Computed values

Crystal  Space group  System  Functional  Remark  Configuration coordinate displacement ΔQ for the -1/-2 transition [amu^½ Å]  Largest single-atom relaxation between charge states -1 and -2 [angstrom]
α-quartz SiO2  P3221  Ag on Si's site, net spin 0 μB at charge -1 and 1 μB at charge -2  DD-r2SCAN  -  9.91  0.72
4H-SiC  P6₃mc  silicon-site iron, at a hexagonal (h) Si lattice site, total spin moment 5 μB in the -1 charge state and 4 μB in the -2 charge state  r2SCAN  one charge would lose its carrier to a band  0.43  0.04